DFT results

## polar orthorhombic (Pca21) HfO2, clamped to the polar phase's (111) plane at -1% biaxial strain, in its own lowest orientation
DFT (LDA) results
remark: not checked against measurements
energy relative to the polar Pca21 film: 0.0 meV per formula unit

## antipolar Pbca phase of ZrO2 with Mg substituted on 3.12% of the cation sites and 1.56% of the O sites vacant for charge compensation, 0% biaxial strain relative to the polar phase's (111) plane, lowest-energy orientation for this phase, one Zr31MgO63 SQS cell
HSE06 on r2SCAN+rVV10 geometries results
remark: not checked against measurements
energy relative to the polar Pca21 film: -2.8 meV per formula unit

## Ti-substituted Pca2₁ HfO2, 6.25% of cation sites, -3% biaxial strain relative to the polar phase's (001) plane, lowest-energy orientation for this phase, one Hf30Ti2O64 SQS cell
DFT (r2SCAN) results
remark: not checked against measurements
energy relative to the polar Pca21 film: -60.0 meV per formula unit

## ZrO2 in space group Pca2₁ (No. 29), in-plane lattice fixed to the polar phase's (001) plane at -3% biaxial strain, most stable orientation of this phase
r2SCAN+rVV10 results
remark: not checked against measurements
energy relative to the polar Pca21 film: -64.9 meV per formula unit

## antipolar Pbca phase of HfO2 with Sr substituted on 3.12% of the cation sites and 1.56% of the O sites vacant for charge compensation, -1% biaxial strain relative to the polar phase's (001) plane, lowest-energy orientation for this phase, one Hf31SrO63 SQS cell
DFT (r2SCAN) results
remark: not checked against measurements
energy relative to the polar Pca21 film: -21.9 meV per formula unit

## tetragonal (P42/nmc) Hf0.5Zr0.5O2 with Mg on 3.12% of the cation sites and compensating vacancies on 1.56% of the O sites, clamped to the polar phase's (111) plane at -3% biaxial strain, in its own lowest orientation, one quasi-random Zr16Hf15MgO63 cell
DFT (LDA) results
remark: the same calculation in r2SCAN+rVV10 missed its lab check; the tetragonal cell is distorted, and is tetragonal only on average
energy relative to the polar Pca21 film: -24.9 meV per formula unit

## polar orthorhombic (Pca21) HfO2 with Ce on 6.25% of the cation sites, clamped to the polar phase's (001) plane at 0% biaxial strain, in its own lowest orientation, one quasi-random Hf30Ce2O64 cell
HSE06 on r2SCAN+rVV10 geometries results
remark: not checked against measurements
energy relative to the polar Pca21 film: 0.0 meV per formula unit

## Mg-doped monoclinic HfO2 (P21/c) with Mg on 3.12% of cation sites and charge-compensating vacancies on 1.56% of O sites, +2% biaxial strain relative to the polar phase's (111) plane, lowest-energy orientation for this phase, one Hf31MgO63 SQS cell
HSE06 on r2SCAN+rVV10 geometries results
remark: not checked against measurements
energy relative to the polar Pca21 film: -2.9 meV per formula unit